Calculated properties

Compound & Symmetry & Theory & Result \\
\hline
C$_7$H$_8$N$_2$O$_8$ & P$\bar{1}$, No. 2 & r²SCAN+rVV10 & m*$_{DOS}$ (electrons) 6.0 m₀; effective density of states for electrons at T = 300 K 3.6e+20 cm⁻³; energy offset of the second conduction band from the first 0.18 eV; effective mass of a hole (m*$_h$) 10 m₀; hole DOS mass m$_{dh}$ 13 m₀; N$_v$ at 300 K 1.1e+21 cm⁻³ \\
Na$_2$NiVF$_7$ & Imma, No. 74 & r²SCAN+U & m*$_{DOS}$ (electrons) 22 m₀; effective density of states for electrons at T = 300 K 2.7e+21 cm⁻³; energy separation to the next conduction band of the same spin 0.00 eV; energy offset to the CBM of the other spin channel 1.26 eV; hole DOS mass m$_{dh}$ 16 m₀; N$_v$ at 300 K 1.5e+21 cm⁻³ \\
C$_{16}$H$_{14}$N$_2$O & P$\bar{1}$, No. 2 & r²SCAN+rVV10 & m*$_{DOS}$ (electrons) 6.7 m₀; effective density of states for electrons at T = 300 K 4.4e+20 cm⁻³; energy offset of the second conduction band from the first 0.00 eV; effective mass of a hole (m*$_h$) 15 m₀; hole DOS mass m$_{dh}$ 12 m₀; N$_v$ at 300 K 1.1e+21 cm⁻³ \\
Ba$_3$MgIrO$_6$ & R$\bar{3}$c, No. 167 & r2SCAN meta-GGA & m*$_{DOS}$ (electrons) 6.6 m₀; effective density of states for electrons at T = 300 K 4.2e+20 cm⁻³; energy separation to the next conduction band of the same spin 0.00 eV; energy offset to the CBM of the other spin channel 2.68 eV; effective mass of a hole (m*$_h$) 2.8 m₀; hole DOS mass m$_{dh}$ 2.2 m₀ \\